crystal & space group & case & theory & remark & result \\
\hline
V2AlC & P63/mmc & Cl trapped at a vacancy of C, Cl next to 6 V & RPBE on rescaled r2SCAN geometries & not checked against measurements & binding energy of interstitial Cl to the vacancy (positive if they attract, without zero-point energy) 1.78 eV; binding energy of interstitial Cl to the vacancy (positive if they attract, with zero-point energy from r2SCAN) 1.76 eV \\
N2H4(ads) → 2 NH2(ads) on Mo(321) with 6.3 preadsorbed Br atoms per nm² & - & 1.11 nm² cell & harmonic transition-state theory on optB88-vdW//rev-vdW-DF2 & the same calculation in rev-vdW-DF2 missed its lab check on clean surfaces' barriers & log10 of the forward rate constant in s⁻¹ (200 °C) 8.2; log10 of the forward rate constant in s⁻¹ (300 °C) 9.1; log10 of the forward rate constant in s⁻¹ (400 °C) 9.7; log10 of the backward rate constant in s⁻¹ (300 °C, per site at unit coverages) -16.2 \\
tetragonal rutile stannic oxide & - & chromium substituting for tin, charge -1, spin 3/2, about D2h symmetry, nucleus: Cr with 6 O at 2.02 to 2.03 Å, part of the defect and with the most spin & r2SCAN on HSE06 geometries & - & net spin on the atom (in its Voronoi cell) 2.831 electrons \\
copper dialuminide (CuAl2) & #140 & freestanding 1.12-nm-thick (101)-oriented thin film, 18 atomic layers, both faces Al-terminated and cut 0.34 Å above the next Cu layer, with 4.3 Cl atoms/nm² adsorbed in an ordered layer on the top face, 300 K, current along [010] & PBEsol on rescaled r2SCAN geometries & not checked against measurements & ballistic conductance per width (Fermi level shifted by -0.2 eV) 8.79 G₀/nm; ballistic conductance per width (Fermi level shifted by -0.1 eV) 7.88 G₀/nm; ballistic conductance per width (Fermi level shifted by +0.1 eV) 7.40 G₀/nm; ballistic conductance per width (Fermi level shifted by +0.2 eV) 7.41 G₀/nm \\
amorphous In-Ga-Zn oxide (In:Ga:Zn = 3:2:1) & - & Ga atom (bonded to 4 O; 2.80 Å from the defect) at an O vacancy holding one H (charge +1; as H on metal; the missing O was bonded to 1 In, 2 Ga and 1 Zn; nearest metals Ga at 1.8 Å, In at 2.0 Å, Ga at 2.6 Å, Zn at 3.1 Å and Ga at 3.2 Å) & r²SCAN & such values missed their lab check; a learned potential made the glass & quadrupole coupling C_Q of ⁷¹Ga 9.0 MHz; field-gradient asymmetry η 0.20 \\
β-Ga2O3 & C2/m & Ca on Ga's site next to a vacancy of O, on the O site with 3 Ga neighbours at a mean 1.91 Å and the Ga site with 6 O neighbours at a mean 2.00 Å, net spin 0 μB at charge +1 and 1 μB at charge 0 & HSE & one charge is never the lowest (negative U) & mass-weighted displacement ΔQ between the charge states (+1/0) 9.75 amu^½ Å; largest displacement of an atom between the charge states (+1/0) 1.09 Å \\
molybdenite (molybdenum(IV) sulfide) & #194 & nitrogen substituting for sulfur complexed with titanium substituting for molybdenum, 2H polytype, at the measured lattice, charge -1, atom: Mo with 1 N at 1.98 Å and 5 S at 2.40 to 2.43 Å, 2.0 Å from the defect & r2SCAN ΔSCF & such values missed their lab check, which had only other elements & core-level Mo 3d binding-energy shift (relative to the perfect crystal) -0.49 eV; initial-state part of the Mo 3d shift (relative to the perfect crystal) -0.47 eV; final-state (screening) part of the Mo 3d shift (relative to the perfect crystal) -0.02 eV \\
C on O's site with added H near the interface of amorphous Al2O3 on amorphous InGaZnO4 & - & 0.1 Å into the amorphous InGaZnO4 from interface 2 & HSE & one site in one model; the glass itself may hold the carrier; the passivant doesn't stay bonded at the defect; the defect moves or rebonds away from this site; includes a wider rearrangement of the stack; an unsure charge correction; its depth differs with its charge; this method missed its lab check & transition level above valence band of amorphous InGaZnO4 (+7/+3) 2.54 eV \\
dimolybdenum nitride (Mo2N) & #141 & bismuth substituting for molybdenum & RPBE on r2SCAN geometries & not checked against measurements; the host's order may not be its lowest; the perfect host can distort, which makes this less sure; may not be converged with the cell's size & solution energy (against bulk Bi and bulk Mo) 3.66 eV \\
gas-phase abstraction reaction Ru(C4H6)(PhEt) + O → Ru(cyclo[C(CH2CH2)CHCHCHCHCH])(CH2CHCHCH2) + OH & - & PhEt: ethylbenzene & transition-state theory with Eckart tunneling on r2SCAN-D4//ωB97X-D3(BJ) (ωB97X-V for some structures) & not checked against measurements; in ωB97M-V at 300 °C it's limited by collisions, so only an upper bound; overstated, as the saddle lies below the reactants; the pair may be trapped as a complex & log10 of the rate constant in cm³ molecule⁻¹ s⁻¹ (100 °C, high-pressure limit) -9.2; log10 of the rate constant in cm³ molecule⁻¹ s⁻¹ (200 °C, high-pressure limit) -9.2; log10 of the rate constant in cm³ molecule⁻¹ s⁻¹ (300 °C, high-pressure limit) -9.2; log10 of the rate constant in cm³ molecule⁻¹ s⁻¹ (400 °C, high-pressure limit) -9.1 \\
ZnO (P63mc) at a doping level of 2.6×10²¹ cm⁻³ (6.25% substitution of Zn by As) & - & periodic array of neutral dopants, at the undoped r2SCAN lattice, site symmetry m, no spin-orbit coupling & HSE06 on r2SCAN geometries & this method missed its lab check & computed change in the band gap on doping (between the host-like band edges) 0.274 eV \\
the gas-phase ion-pair formation e⁻ + Mo(CO)5(py) → Mo(CO)4(py)⁻ + CO⁺ + e⁻ & - & py: pyridine & ωB97M-V//ωB97X-D3(BJ) & not checked against measurements & thermochemical threshold energy at 0 K 14.71 eV \\
ordered Ga0.875Al0.125As & #216 & carbon substituting for aluminum, an ordered alloy & r2SCAN with HSE06 band edges & this method missed its lab check & highest stable charge 1 e; lowest stable charge -1 e \\
YAG (yttrium aluminum garnet) & #230 & argon at an interstitial site & r²SCAN & - & Bader charge of the Ar atom (defect charge 0) -0.09 e \\
aluminum nitride (AlN) & #186 & brittle cleavage parallel to the (11-22) crystallographic plane, wurtzite structure, a corrugated cut whose sides interlock by 0.31 Å, with Al outermost on one side and N on the other & r²SCAN & this cut was chosen for its relaxed work, and a flat one may break fewer bonds & rigid separation energy (at a rigid opening of 1.05 Å) 5.033 J/m²; rigid separation energy (at a rigid opening of 1.4 Å) 6.563 J/m²; rigid separation energy (at a rigid opening of 1.9 Å) 7.956 J/m²; rigid separation energy (at a rigid opening of 2.6 Å) 8.630 J/m²; rigid separation energy (at a rigid opening of 3.6 Å) 8.820 J/m² \\
baddeleyite-type hafnium dioxide & - & tungsten substituting for hafnium complexed with a hafnium vacancy, net spin 1 μB at charge +1 and 0 μB at charge 0, in a metastable form at charge 0 & DD-r2SCAN & one charge is never the lowest (negative U); the host also self-traps holes; from an extrapolated curve; such barriers missed their lab check, and real ones can be far lower & classical capture barrier from the configuration-coordinate curves (hole capture at charge 0) 0.07 eV \\